VRuO3(010) surface (P-1), d_slab = 4.2 Å by GGA-PBEsol (remark: doubtful: the gap is so narrow that the bands may be crossed or inverted) -> calculated bandgap energy 0.10 eV
Ru3PtAl4(11-20) surface (R-3m), d_slab = 6.3 Å by HSE -> calculated bandgap energy 0.00 eV